First-principles data

With DFT-PBEsol, we obtain for the face-centred cubic Ir(111) / N / face-centred cubic Ir(111) stack with N at 3.5 × 10¹⁴ cm⁻² (listed from the bottom up, close-packed rows parallel, the two leads aligned) (remark: the same calculation in r2SCAN missed its lab check; an idealized interface) a work of separation W_sep at the weakest plane of 3.69 J m⁻². With RPBE, we obtain for the Σ77 (8-23)[11-2] symmetric tilt grain boundary in fcc Cu (remark: not checked against measurements) a separation energy of 2.08 J m⁻². Calculations on the Σ59 (553)[1-10] symmetric tilt grain boundary in bcc Mo with DFT-PBEsol (remark: not checked against measurements) yield a separation energy of 4.72 J m⁻². With DFT-r2SCAN, we obtain for the Σ5 (210)[001] symmetric tilt grain boundary in CsCl-type IrAl (remark: not checked against measurements) a separation energy of 3.51 J m⁻². Calculations on the fcc Rh(111) / 7.1 H atoms per nm² / fcc Rh(111) junction (listed from the bottom up, close-packed rows parallel, the two leads aligned) with RPBE (remark: the same calculation in r2SCAN missed its lab check; an idealized interface) yield a work of separation W_sep at the weakest plane of 2.82 J m⁻². With DFT-PBEsol, we obtain for the Σ25[001](430) STGB in BCC W (remark: not checked against measurements) a separation energy of 5.63 J m⁻². With DFT-r2SCAN, we obtain for the Σ99 (771)[1-10] symmetric tilt grain boundary in diamond-cubic Ge (remark: not checked against measurements; a lower structure may exist; may depend on the cell's size) a separation energy of 2.01 J m⁻². With RPBE, we obtain for the Σ11 (554)/(-1-18)[1-10] asymmetric tilt grain boundary in bcc Ta (remark: not checked against measurements; may depend on the cell's size) a separation energy of 3.67 J m⁻². Calculations on the hcp Ru(0001) / 7.3 C atoms per nm² / CsCl-type NiAl(110) junction (listed from the bottom up, matched at 13:7 surface cells, strained by up to 1.1%, close-packed rows parallel) with DFT-r2SCAN (remark: this method missed its lab check; an idealized interface; the parted faces rebuild; a lower structure may exist) yield a work of separation W_sep at the weakest plane of 3.49 J m⁻². With RPBE, we obtain for the (11-27)[1-100] symmetric tilt grain boundary in hcp Re (remark: not checked against measurements; may depend on the cell's size) a separation energy of 4.70 J m⁻². With RPBE, we obtain for the Σ21(4-21)[11-2] STGB in fcc Al (remark: not checked against measurements) a separation energy of 1.37 J m⁻². Calculations on the Σ51 (551)[1-10] symmetric tilt grain boundary in diamond-cubic C with DFT-PBEsol (remark: not checked against measurements; may not be converged) yield a separation energy of 7.99 J m⁻². Calculations on the Rh2Si-terminated MnP-type RhSi(101) / 2.6 O atoms per nm² / Rh2Si-terminated MnP-type RhSi(101) junction (listed from the bottom up, close-packed rows parallel, the two leads aligned) with DFT-PBEsol (remark: the same calculation in r2SCAN missed its lab check; an idealized interface; the parted faces rebuild; a lower structure may exist) yield a work of separation W_sep at the weakest plane of 3.20 J m⁻². With RPBE, we obtain for the Σ33 (225)[1-10] symmetric tilt grain boundary in rock-salt TiN (remark: not checked against measurements) a separation energy of 1.96 J m⁻². With DFT-PBEsol, we obtain for the bcc Mo(110) / 7.1 Cl atoms per nm² / bcc W(110) junction (listed from the bottom up, strained by up to 0.3%, close-packed rows parallel) (remark: the same calculation in r2SCAN missed its lab check; an idealized interface; a lower structure may exist) a work of separation W_sep at the weakest plane of 1.90 J m⁻². With RPBE, we obtain for the Σ3 (55-1)/(117)[1-10] asymmetric tilt grain boundary in fcc Ag (remark: not checked against measurements; a lower structure may exist) a separation energy of 1.06 J m⁻². Calculations on the Σ19 (331)[1-10] symmetric tilt grain boundary in bcc Nb with RPBE (remark: not checked against measurements; the work of separation may be too high; may not be converged; may depend on the cell's size) yield a separation energy of 3.17 J m⁻². With DFT-PBEsol, we obtain for the Σ3 (110) twist grain boundary in rock-salt TiC (remark: not checked against measurements) a separation energy of 4.29 J m⁻². Calculations on the Σ37 (610)[001] symmetric tilt grain boundary in rock-salt MgO with DFT-r2SCAN (remark: not checked against measurements) yield a separation energy of 1.05 J m⁻². With DFT-HSE06, we obtain for the Σ3 (110) twist grain boundary in diamond-cubic Si (remark: not checked against measurements) a separation energy of 2.76 J m⁻². With DFT-PBEsol, we obtain for the (211) twin boundary in rutile TiO2 (remark: not checked against measurements; may depend on the cell's size) a separation energy of 1.52 J m⁻². With DFT-PBEsol, we obtain for a layer of hydrogen (7.1 atoms/nm²) sandwiched between two (110) surfaces of C11b-type MoSi₂ (listed from the bottom up, close-packed rows parallel) (remark: the same calculation in r2SCAN missed its lab check; an idealized interface; a lower structure may exist) a work of separation W_sep at the weakest plane of 3.72 J m⁻². With DFT-r2SCAN, we obtain for the (30-35) twin boundary in WC-type MoP (remark: not checked against measurements) a separation energy of 3.48 J m⁻². With DFT-r2SCAN, we obtain for the Σ51 (551)[1-10] symmetric tilt grain boundary in rock-salt ZrN (remark: not checked against measurements) a separation energy of 3.41 J m⁻². With DFT-r2SCAN, we obtain for the (120) twin boundary of TiSi₂ in its C54 structure (with a the shortest axis and c the longest) (remark: not checked against measurements; a lower structure may exist) a separation energy of 2.85 J m⁻². Calculations on the Σ37 (610)[001] symmetric tilt grain boundary in fcc Au with DFT-PBEsol (remark: not checked against measurements; a lower structure may exist) yield a separation energy of 1.94 J m⁻². With RPBE, we obtain for the (11-22) twin plane in WC-type WC (remark: not checked against measurements) a separation energy of 4.16 J m⁻². With RPBE, we obtain for the Σ5 (310)[001] symmetric tilt grain boundary in L12 Al3Sc (remark: not checked against measurements) a separation energy of 1.97 J m⁻². With DFT-r2SCAN, we obtain for the Σ13 (510)[001] symmetric tilt grain boundary in C11b WSi2 (remark: not checked against measurements) a separation energy of 3.99 J m⁻². With DFT-PBEsol, we obtain for the hcp Ru(0001) / 7 F atoms per nm² / hcp Ru(0001) junction (listed from the bottom up, close-packed rows parallel) (remark: the same calculation in r2SCAN missed its lab check; an idealized interface) a work of separation W_sep at the weakest plane of 2.96 J m⁻². Calculations on Os₂Al₃-type Ru₂Al₃(110) / 8 O atoms nm⁻² / Os₂Al₃-type Ru₂Al₃(110) (listed from the bottom up, close-packed rows parallel) with DFT-r2SCAN (remark: this method missed its lab check; an idealized interface; it has moments that may be an artifact; a lower structure may exist) yield a work of separation W_sep at the weakest plane of 2.60 J m⁻². With RPBE, we obtain for the (331)[1-10] Σ19 symmetric tilt GB in CsCl-structured NiAl (remark: not checked against measurements; a lower structure may exist) a separation energy of 2.19 J m⁻².